Computed values

compound, symmetry, case, theory, remark, initial-state Si 2p binding-energy shift from the perfect crystal (mean over 4 atoms 2.4 Å from the defect's centre) [eV]
zinc-blende SiGe, F-43m, "P on Ge's site, an ordered alloy, charge +1", r2SCAN, such values missed their lab check; one k-point can split like atoms by about 0.3 eV; the frozen core may make Si's shifts 10 to 20% too large, 0.77